| compound | symmetry | case | theory | remark | result |
|---|---|---|---|---|---|
| CH3O on Si-terminated MnP-type RhSi(011), axes b < a < c | - | - | r²SCAN+rVV10//rev-vdW-DF2 | the same calculation in rev-vdW-DF2 missed its lab check | formation energy referenced to gas-phase CH4, H2O and H2 -0.20 eV |
| (Al, Ce)-codoped Hf0.5Zr0.5O2 in the antipolar Pbca structure (6.25% and 3.12% cation substitution, respectively, with compensating vacancies at 1.56% of O sites) | - | stress-free, one quasi-random Zr15Hf14Al2CeO63 cell | r²SCAN+rVV10 | not checked against measurements | relative energy (polar Pca2_1 phase = 0) -9.2 meV per formula unit |
| amorphous In-Ga-Zn oxide (In:Ga:Zn = 2:1:1) | - | O atom (bonded to 2 In and 1 Ga; 2.44 Å from the defect) at an O vacancy holding two H (charge +2; as one H on metal and a hydroxyl; the missing O was bonded to 4 In; nearest metals In at 2.0 Å, In at 2.3 Å, In at 2.4 Å, In at 2.7 Å and In at 3.6 Å) | LAK on r²SCAN geometries | such values missed their lab check; a learned potential made the glass | C_Q(¹⁷O) 3.84 MHz |
| O vacancy holding one H in amorphous In-Ga oxide (In:Ga = 3:1) | - | mean over 6 sites with 3 In + 1 Ga around the site, Fermi level at the conduction band minimum, against ½O2 and ½H2 | DFT-HSE06 | a learned potential made the glass; not checked against measurements; some of its traps are shallow in r2SCAN, and may ionise in a larger cell | formation energy in charge state -1 4.85 eV |
| WO2I2* dissociation to WO2I* + I* at the (110) surface of tungsten | - | - | rev-vdW-DF2 | this method puts whole depositions too far uphill | ΔE_rxn (species adsorbed separately) -0.01 eV |
| InGaZnO4 (IGZO) | P2/m | magnesium–silicon defect pair (Mg_Zn–Si_Ga), Ga and Zn ordered in rows, charge +1, atom: O with 1 Si at 1.63 Å, 1 Mg at 2.01 Å and 1 Zn at 2.05 Å, 1.6 Å from the defect | PBEsol ΔSCF on r²SCAN geometries | such values missed their lab check | O 1s binding energy shift with respect to the corresponding site in the pristine bulk 0.78 eV; O 1s core-level shift with respect to the site-averaged pristine bulk value 0.88 eV |
| a-HfO2 slab with 6.7 surface OH per nm² | - | reaction C4H12NOSi* + H2O → C4H13NOSi + OH* at a full inhibitor layer of bis(dimethylamino)dimethylsilane (bound by SiMe2(NMe2)2 + H* → SiC4H12N* + C2H7N; 1.7 per nm²), 1.19 nm² cell | r²SCAN+rVV10 | this method missed its lab check on layers' densities and losses; one patch of a glass that a learned potential made | activation energy Ea referenced to the adsorbed state 0.54 eV; ΔE‡ relative to the separated reactants -0.08 eV; reaction energy from the separated reactants to the adsorbed products -0.10 eV; overall energy change of reaction from isolated reactants to isolated products 0.99 eV; desorption energy of the gaseous by-product 1.09 eV |
| ALD surface step Cu(CH3N(CH3)CH2CH(CH2)O)* → Cu* + CH3N(CH3)CH2CH(CH2)O* on the Al-terminated θ-CuAl2(001) slab | - | - | harmonic transition-state theory on r²SCAN+rVV10//rev-vdW-DF2 | the same calculation in rev-vdW-DF2 missed its lab check on barriers | lg(k_fwd/s⁻¹) at 200 °C 7.0; lg(k_fwd/s⁻¹) at 300 °C 8.0; lg(k_fwd/s⁻¹) at 400 °C 8.7 |
| gas-phase dissociative electron attachment e⁻ + VO(OMe) → VO + OCH3⁻ | - | - | B2GP-PLYP-D3(BJ)//ωB97X-D3(BJ) | not checked against measurements | thermochemical onset at 0 K 2.50 eV |
| N-covered NbSi2(10-12) surface with Si termination (atomic N adlayer) | - | 1.53 nm² cell | rev-vdW-DF2 | the surface itself rearranges; at best metastable in rev-vdW-DF2; may be far too high, as forms that rebuild the surface were set aside | work function at a coverage of 14.3 per nm² 4.96 eV; mean atoms-in-molecules (Bader) net charge per adsorbate at 14.3 per square nanometre -1.96 e; work function at a coverage of 15.0 per nm² 5.35 eV; mean atoms-in-molecules (Bader) net charge per adsorbate at 15.0 per square nanometre -1.97 e |
| the aqueous cleavage of the Si-N bond of Si(OH)2-NH in the ring Si(OH)2NH(SiH2NH) (a cluster model of silicon nitride) by H3PO4 | - | 3 further explicit waters, etchant at 1 mol/L, associative path | r²SCAN-D4/SMD//B3LYP-D4 | this method missed its lab check; no saddle was found, so a constrained structure stands in for it | G_rel of the 1st TS (Si–O formation with 3-fold H transfer, 25 °C, separated reactants as reference) 0.3 kJ mol⁻¹ |
| H2O surface species on tetragonal MoSi2(110) with Mo and Si in the outermost layer | - | - | RPBE//rev-vdW-DF2 | the same calculation in rev-vdW-DF2 missed its lab check on binding energies | ΔG of adsorption at 200 °C and a pressure of 10 Pa, harmonic adsorbate model 0.77 eV; ΔG of adsorption at 300 °C and a pressure of 10 Pa, harmonic adsorbate model 0.98 eV; ΔG of adsorption at 400 °C and a pressure of 10 Pa, harmonic adsorbate model 1.19 eV |
| O-site vacancy in 1:5 In:Zn amorphous oxide (cation atomic ratio) | - | 150-atom sample no. 6 | DD-PBE0 + transition-state theory with r²SCAN prefactors | a learned potential made the glass; not checked against measurements | log₁₀ D_eff (cm² s⁻¹) at 100 °C, accounting for trapping in charge state 0, with the Fermi level at the conduction-band minimum -17.3; log₁₀ D_eff (cm² s⁻¹) at 200 °C, accounting for trapping in charge state 0, with the Fermi level at the conduction-band minimum -13.9; log₁₀ D_eff (cm² s⁻¹) at 300 °C, accounting for trapping in charge state 0, with the Fermi level at the conduction-band minimum -11.8; log₁₀ D_eff (cm² s⁻¹) at 400 °C, accounting for trapping in charge state 0, with the Fermi level at the conduction-band minimum -10.3 |
| F-terminated amorphous Al2O3 (7.2 F nm⁻²) | - | MoO2Cl2 adsorbed on a full inhibitor layer of aniline (bound by aniline → aniline*; 0.9 per nm²), 1.11 nm² cell | transition-state theory on optB88-vdW//r²SCAN+rVV10 | not checked against measurements; one patch of a glass that a learned potential made; the slab has a lower form; with estimated vibrations | activation energy of non-dissociative desorption at 400 °C (Arrhenius) 0.90 eV; log10 of the rate constant for non-dissociative desorption in s⁻¹ at 250 °C 8.5; log10 of the rate constant for non-dissociative desorption in s⁻¹ at 400 °C 10.4; log10 of the rate constant for non-dissociative desorption in s⁻¹ at 550 °C 11.6 |
| gas-phase reaction HfCpCl3 + Si(NH2)4 → Hf(NH2)Cl3 + Si(NH2)3(cyclo[CHCHCHCHCH]) | - | second reactant: a molecular model of an amino group; surface modeled: silicon nitride | PW6B95-D3(BJ)//ωB97X-D3(BJ) | not checked against measurements; another of the model's groups binds in the highest saddle, which may lie too low | singlet TS enthalpy at 298 K with respect to the isolated reactants (step 2 of 2) 76.7 kJ mol⁻¹ |
| peroxide defect formed by hole self-trapping (charge state +2) in a-In2O3 | - | charge +2, as a peroxide ion, with O bonded to In at 2.22 Å, In at 2.26 Å, In at 2.29 Å, and O bonded to In at 2.19 Å, In at 2.22 Å | DFT-r2SCAN | a learned potential made the glass | interatomic distance in the O–O bond 1.505 Å; ω_max of the defect (harmonic, host fixed) 860 cm-1; average Bader charge of those O atoms -0.71 e |